{"compound": "Mn at the Σ7 (0001) twist grain boundary in hcp Ru", "system": "0.75 solute atoms per nm²", "method": "r²SCAN", "remark": "this method missed its lab check", "impurity segregation energy at its preferred segregation site, relative to its preferred site in bulk ruthenium (negative if bound) [eV]": -0.33}